DFT results

Within r2SCAN, FeCoRh in I4mm is found to have a principal EFG component V_zz at the Fe site of 0.56 ×10²¹ V/m², an iron electric field gradient (EFG) asymmetry parameter of 0.00, a principal EFG component V_zz at the Co site of 1.33 ×10²¹ V/m², a cobalt electric field gradient (EFG) asymmetry parameter of 0.00, a size of the Co NMR quadrupolar coupling C_Q of 13.5 MHz and a Co NQR frequency ν_NQR (highest line) of 2.89 MHz. NiAs-type cobalt(II) sulfide in P6₃/mmc, hexagonal was studied in r2SCAN, where its principal EFG component V_zz at the Co site equals -1.90 ×10²¹ V/m², its cobalt electric field gradient (EFG) asymmetry parameter equals 0.80, its size of the Co NMR quadrupolar coupling C_Q equals 19.3 MHz, its Co NQR frequency ν_NQR (highest line) equals 3.85 MHz, its principal EFG component V_zz at the S site equals -2.10 ×10²¹ V/m² and its sulfur electric field gradient (EFG) asymmetry parameter equals 0.69. MoNaO₅Si in C2/c, monoclinic was studied in r2SCAN+U, where its principal EFG component V_zz at the Na site equals 1.40 ×10²¹ V/m², its sodium electric field gradient (EFG) asymmetry parameter equals 0.38, its size of the Na NMR quadrupolar coupling C_Q equals 3.53 MHz, its Na NQR frequency ν_NQR (highest line) equals 1.81 MHz, its principal EFG component V_zz at the Mo site equals -10.9 ×10²¹ V/m² and its molybdenum electric field gradient (EFG) asymmetry parameter equals 0.71. Ca₆In₂NS in Fm3̄m, cubic was studied in r2SCAN+rVV10, where its principal EFG component V_zz at the Ca site equals -6.42 ×10²¹ V/m², its calcium electric field gradient (EFG) asymmetry parameter equals 0.00, its size of the Ca NMR quadrupolar coupling C_Q equals 6.34 MHz, its Ca NQR frequency ν_NQR (highest line) equals 1.36 MHz, its principal EFG component V_zz at the In site equals 0.051 ×10²¹ V/m² and its indium electric field gradient (EFG) asymmetry parameter equals 0.00. GaSe₃Si in P3̄1m, trigonal was studied in r2SCAN+rVV10, where its principal EFG component V_zz at the Ga site equals -0.62 ×10²¹ V/m², its gallium electric field gradient (EFG) asymmetry parameter equals 0.00, its size of the Ga NMR quadrupolar coupling C_Q equals 2.54 MHz, its Ga NQR frequency ν_NQR (highest line) equals 1.27 MHz, its principal EFG component V_zz at the Si site equals -3.59 ×10²¹ V/m² and its silicon electric field gradient (EFG) asymmetry parameter equals 0.00. AlCuHf₄N₂ in P6̄m2, hexagonal was studied in r2SCAN, where its principal EFG component V_zz at the Cu site equals -9.43 ×10²¹ V/m², its copper electric field gradient (EFG) asymmetry parameter equals 0.00, its size of the Cu NMR quadrupolar coupling C_Q equals 50.2 MHz, its Cu NQR frequency ν_NQR (highest line) equals 25.1 MHz, its principal EFG component V_zz at the Al site equals -4.54 ×10²¹ V/m² and its aluminum electric field gradient (EFG) asymmetry parameter equals 0.00. Within r2SCAN, O₈SrTiV₂ in P3̄m1, trigonal is found to have a principal EFG component V_zz at the Sr site of -10.8 ×10²¹ V/m², a strontium electric field gradient (EFG) asymmetry parameter of 0.00, a size of the Sr NMR quadrupolar coupling C_Q of 79.5 MHz, a Sr NQR frequency ν_NQR (highest line) of 13.2 MHz, a principal EFG component V_zz at the Ti site of -2.15 ×10²¹ V/m² and a titanium electric field gradient (EFG) asymmetry parameter of 0.00. Within r2SCAN, BaPd2Ge3 in Cmcm is found to have a principal EFG component V_zz at the Ba site of 2.74 ×10²¹ V/m², a barium electric field gradient (EFG) asymmetry parameter of 0.25, a size of the Ba NMR quadrupolar coupling C_Q of 15.6 MHz, a Ba NQR frequency ν_NQR (highest line) of 7.90 MHz, a principal EFG component V_zz at the Pd site of -4.84 ×10²¹ V/m² and a palladium electric field gradient (EFG) asymmetry parameter of 0.69. Within r2SCAN, Mg₂Sc₃Zr₂ in Cmmm, orthorhombic is found to have a principal EFG component V_zz at the Mg site of -1.12 ×10²¹ V/m², a magnesium electric field gradient (EFG) asymmetry parameter of 0.56, a size of the Mg NMR quadrupolar coupling C_Q of 5.37 MHz, a Mg NQR frequency ν_NQR (highest line) of 1.53 MHz, a principal EFG component V_zz at the Zr site of 6.07 ×10²¹ V/m² and a zirconium electric field gradient (EFG) asymmetry parameter of 0.36. K3YF6 in P21/c was studied in r2SCAN, where its principal EFG component V_zz at the Y site equals 2.38 ×10²¹ V/m² and its yttrium electric field gradient (EFG) asymmetry parameter equals 0.39. MnGa2TeO8 in Cmmm was studied in r2SCAN+U, where its principal EFG component V_zz at the Mn site equals -7.26 ×10²¹ V/m², its manganese electric field gradient (EFG) asymmetry parameter equals 0.26, its size of the Mn NMR quadrupolar coupling C_Q equals 57.9 MHz, its Mn NQR frequency ν_NQR (highest line) equals 17.2 MHz, its principal EFG component V_zz at the Ga site equals 7.24 ×10²¹ V/m² and its gallium electric field gradient (EFG) asymmetry parameter equals 0.28. O₁₅Sr₅Ti₄Zr in Cmmm, orthorhombic was studied in r2SCAN, where its principal EFG component V_zz at the Zr site equals -10.7 ×10²¹ V/m², its zirconium electric field gradient (EFG) asymmetry parameter equals 0.18, its size of the Zr NMR quadrupolar coupling C_Q equals 45.6 MHz and its Zr NQR frequency ν_NQR (highest line) equals 13.6 MHz. Within r2SCAN, CaGe₂Ni₂Sc in P3̄m1, trigonal is found to have a principal EFG component V_zz at the Ca site of -1.65 ×10²¹ V/m², a calcium electric field gradient (EFG) asymmetry parameter of 0.00, a size of the Ca NMR quadrupolar coupling C_Q of 1.62 MHz, a Ca NQR frequency ν_NQR (highest line) of 0.348 MHz, a principal EFG component V_zz at the Sc site of 1.95 ×10²¹ V/m² and a scandium electric field gradient (EFG) asymmetry parameter of 0.00. Within r2SCAN, VSn2 in P6222 is found to have a principal EFG component V_zz at the V site of -0.96 ×10²¹ V/m², a vanadium electric field gradient (EFG) asymmetry parameter of 0.50, a size of the V NMR quadrupolar coupling C_Q of 1.21 MHz, a V NQR frequency ν_NQR (highest line) of 0.253 MHz, a principal EFG component V_zz at the Sn site of -7.89 ×10²¹ V/m² and a tin electric field gradient (EFG) asymmetry parameter of 0.11. AgGa₅Zn₈ in I4̄, tetragonal was studied in r2SCAN, where its principal EFG component V_zz at the Ag site equals 2.47 ×10²¹ V/m² and its silver electric field gradient (EFG) asymmetry parameter equals 0.00. Within r2SCAN, Al₃CoGe₂Zr₃ in P6̄2m, hexagonal is found to have a principal EFG component V_zz at the Zr site of -2.92 ×10²¹ V/m², a zirconium electric field gradient (EFG) asymmetry parameter of 0.09, a size of the Zr NMR quadrupolar coupling C_Q of 12.4 MHz, a Zr NQR frequency ν_NQR (highest line) of 3.72 MHz, a principal EFG component V_zz at the Co site of 0.16 ×10²¹ V/m² and a cobalt electric field gradient (EFG) asymmetry parameter of 0.00. Within r2SCAN, Ga₂PdSc in Pnma, orthorhombic is found to have a principal EFG component V_zz at the Sc site of 1.26 ×10²¹ V/m², a scandium electric field gradient (EFG) asymmetry parameter of 0.31, a size of the Sc NMR quadrupolar coupling C_Q of 6.68 MHz, a Sc NQR frequency ν_NQR (highest line) of 1.42 MHz, a principal EFG component V_zz at the Pd site of -3.44 ×10²¹ V/m² and a palladium electric field gradient (EFG) asymmetry parameter of 0.49. HgPdS₂ in C2/c, monoclinic was studied in r2SCAN+rVV10, where its principal EFG component V_zz at the S site equals 5.79 ×10²¹ V/m², its sulfur electric field gradient (EFG) asymmetry parameter equals 0.29, its size of the S NMR quadrupolar coupling C_Q equals 9.71 MHz and its S NQR frequency ν_NQR (highest line) equals 4.92 MHz. Within r2SCAN, AgBi₃Zr₅ in P6₃/mcm, hexagonal is found to have a principal EFG component V_zz at the Ag site of -1.38 ×10²¹ V/m², a silver electric field gradient (EFG) asymmetry parameter of 0.00, a principal EFG component V_zz at the Bi site of 6.49 ×10²¹ V/m², a bismuth electric field gradient (EFG) asymmetry parameter of 0.15, a size of the Bi NMR quadrupolar coupling C_Q of 66.2 MHz and a Bi NQR frequency ν_NQR (highest line) of 11.0 MHz. B₂Dy₂Na₂O₁₀Te in P2₁/c, monoclinic was studied in r2SCAN, where its principal EFG component V_zz at the Na site equals -1.02 ×10²¹ V/m², its sodium electric field gradient (EFG) asymmetry parameter equals 0.36, its size of the Na NMR quadrupolar coupling C_Q equals 2.56 MHz, its Na NQR frequency ν_NQR (highest line) equals 1.31 MHz, its principal EFG component V_zz at the B site equals 2.68 ×10²¹ V/m² and its boron electric field gradient (EFG) asymmetry parameter equals 0.43. Ga₂Mg₂SrZn₂ in R3̄m, rhombohedral was studied in r2SCAN, where its principal EFG component V_zz at the Sr site equals -0.95 ×10²¹ V/m², its strontium electric field gradient (EFG) asymmetry parameter equals 0.00, its size of the Sr NMR quadrupolar coupling C_Q equals 7.04 MHz, its Sr NQR frequency ν_NQR (highest line) equals 1.17 MHz, its principal EFG component V_zz at the Mg site equals 0.17 ×10²¹ V/m² and its magnesium electric field gradient (EFG) asymmetry parameter equals 0.00. Within r2SCAN, ScNi6Zn6 in Immm is found to have a principal EFG component V_zz at the Sc site of 0.19 ×10²¹ V/m², a scandium electric field gradient (EFG) asymmetry parameter of 0.93, a size of the Sc NMR quadrupolar coupling C_Q of 1.00 MHz and a Sc NQR frequency ν_NQR (highest line) of 0.195 MHz. Within r2SCAN, Ce₂N₄W in I4/mmm, tetragonal is found to have a principal EFG component V_zz at the W site of 28.7 ×10²¹ V/m² and a tungsten electric field gradient (EFG) asymmetry parameter of 0.00. Within r2SCAN, ScZn₂ in P6₃/mmc, hexagonal is found to have a principal EFG component V_zz at the Sc site of 0.33 ×10²¹ V/m², a scandium electric field gradient (EFG) asymmetry parameter of 0.00, a size of the Sc NMR quadrupolar coupling C_Q of 1.77 MHz and a Sc NQR frequency ν_NQR (highest line) of 0.379 MHz.